With DD-r2SCAN, we obtain for the (Li_Zn + V_O) complex in indium gallium zinc oxide (P2/m) (no cation disorder, O site with first shell of 3 In + 1 Zn at mean distance 2.12 Å, net spin moment 1 μB in charge state 0 and 0 μB in charge state -1) (remark: one charge is never the lowest (negative U); such values missed their lab check) an emission bandwidth at 0 K for hole capture by a center of charge -1 of 0.45 eV. Calculations on As_Hf in monoclinic hafnium dioxide (total spin moment of 0 μB in the +1 charge state and 1 μB in the 0 charge state) with HSE06 hybrid DFT (remark: one charge is never the lowest (negative U); such values missed their lab check) yield a photoluminescence linewidth at 0 K for recombination of a conduction-band electron with the defect in charge state +1 of 0.56 eV.